DFT results

compound & symmetry & system & lab value & theory & remark & result \\
\hline
F6 Na1 Rh1 & R-3, rhombohedral & - & - & DFT-LDA & - & V/N 11.5 Å³ per atom \\
Ta3Ni & P4/mmm & - & - & PBEsol+DMFT & - & largest long-lived d-shell local moment in the paramagnetic state 0.065 μB; instantaneous d-shell moment (maximum over sites) 1.043 μB; quasiparticle mass renormalisation 1.054 \\
CaSc$_2$Ni$_3$ intermetallic & P4/mmm & - & - & hybrid DFT (HSE06) & - & V/N 17.2 Å³ per atom \\
AlGaBP$_3$ & P3m1 & - & - & DFT-LDA & - & electron effective mass m* 0.40 mₑ \\
silver gold indium telluride AgAuIn$_2$Te$_4$ & Fmm2 & - & - & DFT (PBEsol) & - & bulk modulus B 17 GPa \\
r-BN & - & - & BN (hexagonal, P63/mmc): exciton binding energy = 130 meV, or 0.13 eV; BN (phase not stated): refractive index = 2.117 (at 589 nm, 4-coordinate polymorph) & HSE06+BSE & - & lowest direct exciton binding energy 0.829 eV; E$_X$ (lowest bright state) 5.199 eV; refractive index n at 589 nm with electron-hole interaction 2.192 \\
Sc$_3$TiAu$_4$ intermetallic & P4/mmm & - & - & hybrid DFT (HSE06) & doubtful: it includes the strain energy of another functional's geometry & formation energy -0.73 eV/atom \\
TlHF$_2$ & R$\bar{3}$m & ε_[0001] = +1%, uniaxial & - & DFT (r2SCAN) & - & a-axis length 4.259 Å; length of lattice vector c 14.83 Å; crystallographic density D$_x$ 5.203 g/cc; average nearest-neighbor distance 1.553 Å; d$_{min}$(Tl–first shell) 2.798 Å; longest Tl bond length in the first coordination shell 2.798 Å \\
Al$_2$InPAs$_2$ & I$\bar{4}$m2 & - & - & DFT (PBEsol) & doubtful & static relative permittivity 12.8 \\
SbCl$_2$Br & P1 & - & - & rVV10 & - & crystallographic density D$_x$ 3.483 g/cc; average nearest-neighbor distance 2.519 Å; a-axis length 4.145 Å; length of lattice vector b 5.749 Å; length of lattice vector c 6.435 Å; average of the 3 shortest interatomic distances from the Sb site 2.529 Å \\
Ge$_2$Sn$_2$S$_3$Se & Cm & - & - & DFT (PBEsol) & - & frequency of the lowest Γ-point optical mode (negative values denote imaginary frequencies) 32.04 1/cm \\
Pt2CoIn & P4/mmm & - & - & DFT (r2SCAN) & - & crystallographic density D$_x$ 15.08 g/cc; average nearest-neighbor distance 2.777 Å; a-axis length 4.032 Å; length of lattice vector c 3.820 Å; average of the 12 shortest interatomic distances from the Co site 2.802 Å \\
Ru$_3$Pt$_2$Ni intermetallic & P4/mmm & -0.75% (100) biaxial strain & - & hybrid DFT (HSE06) & without LO-TO splitting & maximum zone-center phonon frequency (no LO-TO splitting) 272 1/cm \\
CdZn3Se2Te2 & Pm & -1.2% biaxial strain in the (010) plane & - & hybrid DFT (HSE06) & - & theoretical band gap 1.54 eV \\
Ga$_3$P$_2$As & I$\bar{4}$m2 & -1% (001) biaxial strain & - & DFT (r2SCAN) & - & elastic strain energy 2.091 meV atom⁻¹; avg. in-plane stress (+ = tension) -1.494 GPa \\
CdPb$_6$STe$_6$ & R3m & - & - & GFN1-xTB (tight binding) & - & V/N 28.9 Å³ per atom \\
FeMn$_4$ intermetallic & I4/m & fixed FeNi$_4$ cell & - & PBEsol+SOC & - & theoretical band gap 0.00 eV \\
CaF2-type NiSi$_2$ & - & +1.5% (110) biaxial strain & - & DFT (PBEsol) & - & frequency of the lowest Γ-point optical mode (negative values denote imaginary frequencies) 288.4 1/cm \\
zirconium tin platinum sulfide Zr$_2$Sn$_2$PtS$_{10}$ & P$\bar{3}$m1 & - & - & DFT (PBEsol) & doubtful: it includes the strain energy of another functional's geometry & formation energy -0.90 eV/atom \\
Ba$_2$Sr$_3$LaCa$_6$ intermetallic & I4mm & - & - & PET-OMat-S (machine-learned potential) & - & V/N 47.8 Å³ per atom \\
Y2PtAg & Fm-3m & - & - & WC & - & mean density of states in a window of roughly ±0.2 eV centred on E$_F$ 0.669 states/eV per atom; average band velocity magnitude at E$_F$ 5.216 10⁵ m/s; Voigt–Reuss–Hill shear modulus 33.37 GPa; Hill-averaged Young's modulus 90.02 GPa; elastic stiffness constant C$_{11}$ 138.9 GPa; elastic stiffness constant C$_{12}$ 79.44 GPa \\
Ca2RuIrGaSi & Pmm2 & - & - & DFT (r2SCAN) & without LO-TO splitting & maximum zone-center phonon frequency (no LO-TO splitting) 358 1/cm \\
zirconium titanium bismuth phosphide Zr$_3$TiBi$_2$P$_2$ & P3m1 & - & - & RPA@r²SCAN & - & formation energy -1.02 eV/atom \\
Sc$_2$SiO$_5$ & Cmc2$_1$ & - & - & DFT (PBEsol) & without LO-TO splitting & maximum zone-center phonon frequency (no LO-TO splitting) 999 1/cm \\
V$_3$CrW$_2$ intermetallic & Amm2 & - & - & WC & - & mean density of states in a window of roughly ±0.4 eV centred on E$_F$ 0.936 states/eV per atom \\
Ag$_3$Ga intermetallic & Pm$\bar{3}$m & - & - & DFT (r2SCAN) & - & mean density of states in a window of roughly ±0.2 eV centred on E$_F$ 0.310 states/eV per atom; average band velocity magnitude at E$_F$ 11.59 10⁵ m/s; Voigt–Reuss–Hill shear modulus 22.50 GPa; Hill-averaged Young's modulus 62.67 GPa; elastic stiffness constant C$_{11}$ 109.7 GPa; elastic stiffness constant C$_{12}$ 91.57 GPa \\
Sr2Ni2Ru2Si3Ge & C2 & -1.5% biaxial strain in the (001) plane & - & HSE12s+SOC & - & theoretical band gap 0.00 eV \\
zirconium sulfide ZrS & I4$_1$md & - & - & BLYP & without LO-TO splitting & maximum zone-center phonon frequency (no LO-TO splitting) 318 1/cm \\
indium gallium aluminum arsenide InGa$_3$Al$_4$As$_8$ & R3m & - & - & DFT-LDA & doubtful: it includes the strain energy of another functional's geometry & formation energy -0.38 eV/atom \\
HfMoB4 & P6/mmm & - & - & TM & - & formation energy -0.74 eV/atom \\
Pd$_2$AuAl$_3$ intermetallic & P4/mmm & fixed Pd$_2$NiAl$_3$ cell & - & DFT (r2SCAN) & - & room-temperature resistivity 6.1 micro-ohm cm \\
CaGeCl$_4$ & C2/m & - & - & r²SCAN+rVV10 & - & theoretical band gap 3.20 eV \\